Simulation summary

Crystal & Space group & Case & Theory & Remark & Result \\
\hline
clean Co(0001) & - & ordered monolayer of the carboxylic acid C9H18O2 (R-COOH → RCOO* + ½ H2, R = octyl), molecular coverage 3.81 nm⁻², 1 per periodic cell & optB88-vdW on rev-vdW-DF2 geometries & this kind of calculation missed its lab check; such changes were mostly too negative; noisy by about 0.05 eV & work function difference (coated minus uncoated) -1.35 eV \\
gaseous MoF5(SMe) & - & name: pentafluoro(methanethiolato)molybdenum & r2SCAN-D4//ωB97X-D3(BJ) & not checked against measurements & IP_vert 10.33 eV; adiabatic ionisation potential (AIP) 9.50 eV; EA_v 2.61 eV; electron affinity E(optimized neutral) − E(optimized anion) 3.49 eV; vertical detachment energy (VDE) of the anion 3.68 eV \\
cubic strontium titanate & - & titanium-site silicon ($\mathrm{Si_{Ti}}$) & HSE & the carriers may be the host's own; a charge may not be stable; the host's gap is unsure & ε(2+/0) − E$_v$ 0.74 eV; E$_c$ − ε(2+/0) 2.59 eV \\
single gas-phase pair of neutral C and S atoms & - & lowest electronic state found, relative to the separated-atom limit & scalar-relativistic PBE0 & not checked against measurements; the basis may hold a barely bound electron too tightly & interatomic potential energy U(r) at r = 0.15 Å 3813.9 eV \\
amorphous In-Ga-Zn oxide (In:Ga:Zn = 10:1:1) & - & O atom (of a hydroxyl; neighbours In at 2.15 Å (which has 5 O), In at 2.17 Å (6 O), In at 2.35 Å (5 O); H at 0.986 Å; 0.99 Å from the defect) at interstitial H (charge -1; as a hydroxyl; nearest metals In at 2.4 Å, In at 2.5 Å, In at 2.6 Å, In at 2.7 Å and In at 2.9 Å) & r2SCAN ΔSCF & a learned potential made the glass; the structure isn't a minimum in HSE06; it may ionize in a larger cell; metals trap two of the electrons, and in HSE06 such forms are almost never as stable as charge +1; includes a lasting rearrangement of the glass; without the cell's charged background, about 0.2 eV higher per unit of positive charge & O 1s core-level shift (CLS) from the mean O binding energy in the pristine film 1.56 eV \\
gas-phase dissociative ionization e⁻ + AlMe2(AsH3) → AlMe(AsH3)⁺ + CH3 + 2 e⁻ & - & - & B2GP-PLYP-D3(BJ)//ωB97X-D3(BJ) & not checked against measurements & thermochemical threshold at 0 K 8.69 eV \\
the reaction Ta(C2H5)I4* + H* → TaI4* + C2H6* on Al-terminated Al3Ta(110) & - & - & RPBE//rev-vdW-DF2 & this method puts whole depositions too far uphill & ΔE$_r$ (each adsorbed species calculated separately) -2.02 eV \\
clean Ru(0001) & - & reaction C6H17N2Si* + NH3 → SiMe2(NMe2)2 + NH2* at a full inhibitor layer of bis(dimethylamino)dimethylsilane (bound by SiMe2(NMe2)2 → SiC6H17N2* + ½ H2; 1.9 per nm²), 1.57 nm² slab cell, gas phase at 10 Pa & transition-state theory on optB88-vdW//r2SCAN+rVV10 & r2SCAN+rVV10 missed its lab check on layers' densities and losses; the reference surface relaxed to a lower form & Arrhenius activation energy of the reaction from the adsorbed state at 250 °C 0.97 eV; log10 of the rate constant from the adsorbed state in s⁻¹ at 250 °C 3.7; log10 of the back-reaction rate constant in s⁻¹ at 250 °C 3.9; E$_a$ for desorption of the gaseous product (Arrhenius, 250 °C) 0.99 eV; log10 of the desorption rate constant of the gaseous product in s⁻¹ at 250 °C 11.7; base-10 logarithm of the reactive sticking coefficient, 250 °C -9.4 \\
molybdenum (Mo) & - & relaxed using the r2SCAN functional & r2SCAN + Boltzmann transport with a constant mean free path & this method missed its lab check; the mean Hall coefficient's sign depends on the scattering that is assumed; the bands' parts of the mean Hall coefficient nearly cancel, so unequal scattering could change even its sign & ordinary R$_H$ (295 K, B → 0) -0.039 ×10⁻¹⁰ m³/C \\
reaction Si2H6* → 2 SiH3* on Si-terminated C54-TiSi2(111) precovered with 4.4 CH3CH(CH3)O per nm² & - & slab cell with a surface area of 1.36 nm² & harmonic transition-state theory on r2SCAN+rVV10//rev-vdW-DF2 & the same calculation in rev-vdW-DF2 missed its lab check on clean surfaces' barriers; the surface itself rearranges; the layer rearranges into a lower form than its reference; an adsorbed state may be short-lived; the layer has a lower arrangement that the search missed; counts from the reactant's rearranged layer; the top may be too high, as its layer is in a higher form than the reactant's; the search may have missed a lower arrangement of the layer; only an estimate, as no saddle converged & lg(k$_{fwd}$/s⁻¹) at 200 °C -2.8; lg(k$_{fwd}$/s⁻¹) at 300 °C -0.8; lg(k$_{fwd}$/s⁻¹) at 400 °C 0.6 \\
gas-phase reaction Ga(NHMe)3 → GaH(NHMe)2 + HN=CH2 & - & - & CCSD(T)//PBE0-D3(BJ) & not checked against measurements & ΔH$_{rxn}$ at 298 K 120.9 kJ/mol \\
aqueous cleavage of the Si-O bond of Si(OSi(OH)3)(OH)2-OSi(OH)3 (a cluster model of SiO2) by water & - & pure water, 3 explicit water molecules added, via the associative pathway & ωB97M-V/SMD//B3LYP-D4 & this method missed its lab check; the change with temperature is unreliable & Gibbs free energy of activation ΔG‡ at 80 °C for the greatest climb from the reactants or any previously reached minimum 88.5 kJ/mol; per-bond log10 TST rate (rate in s⁻¹) in water alone at T = 80 °C -0.2; Gibbs free energy of activation ΔG‡ at 160 °C for the greatest climb from the reactants or any previously reached minimum 105.5 kJ/mol; per-bond log10 TST rate (rate in s⁻¹) in water alone at T = 160 °C 0.2 \\
S penetration into NiSi(111) (Ni/Si termination) & - & axes b < a < c, 1.3 S atoms/nm², from its most stable site on the surface to that up to 2.15 Å deep & r2SCAN+rVV10 + harmonic transition-state theory on rescaled rev-vdW-DF2 geometries and vibrations & not checked against measurements; rough, as the saddle is mainly a motion of other atoms; the saddle leads to a state with a displaced host atom & base-10 logarithm of the rate constant in s⁻¹ at 200 °C -37.3; base-10 logarithm of the rate constant in s⁻¹ at 300 °C -28.6; base-10 logarithm of the rate constant in s⁻¹ at 400 °C -22.5 \\
wurtzite-structure AlN with 27.1% of its cation sites occupied by Sc & - & (0001) film, 0% biaxial strain, one Al$_{35}$Sc$_{13}$N$_{48}$ SQS, lowest-barrier unconstrained switching path found, 48 f.u. & r2SCAN+rVV10 & - & volume per cation at the transition state 22.83 Å3; transition-state c/a ratio 1.567; calculated band gap E$_g$ (at the transition state) 3.27 eV \\
hafnium oxide (HfO$_2$) & Pca2$_1$ & interstitial arsenic diffusion, path: the lowest for long-range travel along one line, charge -1 & r²SCAN & a rival form or path lies close; it may have changed its form; not checked against measurements & E$_m$ at +2% biaxial (001) in-plane strain 1.218 eV \\
gaseous NbOBr2⁺ & - & cation of: dibromooxoniobium & ωB97M-V//ωB97X-D3(BJ) & - & GS spin multiplicity 1 \\
gas-phase dissociation GaMeBr → GaBr + CH3 & - & - & ωB97M-V//ωB97X-D3(BJ) & not checked against measurements & BDE at 0 K 0.84 eV \\
α-cristobalite SiO2(101) with 4.9 NH2 per nm² & - & reaction N-H* + Si2Cl6 → N-Si(SiCl3)Cl2* + HCl (first ligand exchange; SiCl3 = trichlorosilyl), 1.63 nm² cell & ωB97M-V//r2SCAN+rVV10 & not checked against measurements; the surface is metastable, as it has a lower form & pre-reaction adsorption energy, negative when bound -0.97 eV; energy change on going from the separated reactants to the separated products -0.36 eV; reaction energy at the most stable site found, from separated reactants to separated products -0.43 eV; reaction energy to the adsorbed product state, referenced to the separated reactants, before desorption -0.80 eV; desorption energy E$_{des}$ (gaseous product) 0.44 eV \\
amorphous In-Zn-O with In:Zn = 1:3 & - & O atom (bonded to 4 Zn; 2.71 Å from the defect) at an O vacancy (charge 0; the missing O was bonded to 2 In and 2 Zn; nearest metals Zn at 1.5 Å, In at 1.9 Å, In at 2.4 Å, Zn at 2.6 Å and Zn at 3.0 Å) & HSE06 on r2SCAN geometries & such values missed their lab check; a learned potential made the glass; it may ionize in a larger cell; includes a lasting rearrangement of the glass & ¹⁷O quadrupolar coupling constant C_Q -2.87 MHz \\
titanium aluminide (TiAl) & P4/mmm & randomly located titanium vacancy defects (V_Ti), 5.9 defects per 100 lattice sites, i.e. 12% of the Ti sublattice & GGA-PBEsol & a cell changed shape, which a film might not allow & minimum Ti–Ti nearest-neighbor distance 2.71 angstrom; closest Ti···Al contact 2.69 angstrom; minimum Al–Al nearest-neighbor distance 2.72 angstrom \\
wurtzite-structure GaN with 25% of its cation sites occupied by Y & - & stress-free, Ga$_{36}$Y$_{12}$N$_{48}$ SQS supercell, one configuration & r²SCAN & not checked against measurements & electromechanical coupling factor kt² 7.7 % \\
polar orthorhombic (Pca21) ZrO2 with Ca on 3.12% of the cation sites and compensating vacancies on 1.56% of the O sites & - & (111) film at +2% biaxial strain, one quasi-random Zr31CaO63 cell, lowest unconstrained path found for polarization reversal in 32 formula units & GGA-PBEsol & not checked against measurements & activation barrier for ferroelectric switching 13.0 meV per formula unit \\
gaseous HfF4(NMe3) & - & name: tetrafluoro(trimethylamine)hafnium & ωB97M-V//ωB97X-D3(BJ) & not checked against measurements; the ion is at best metastable; a dipole-bound anion wouldn't show in this basis & electron affinity E(optimized neutral) − E(optimized anion) -0.44 eV \\
clean monoclinic ZrO$_2$(-111) surface & - & N atom (in C2H6N; bonded to 2 C, and to 2 Zr of the surface) of the adsorbed product of the step SiMe3(NMe2) → SiMe3* + NMe2*, at a coverage of 0.75/nm² & HSE06 ΔSCF on r2SCAN+rVV10 geometries & its lab check passed, but had no case like this; the product may have lower forms & N 1s core-level binding energy (CLBE, from the surface's pre-adsorption vacuum level, aligned to one measured peak) 402.76 eV \\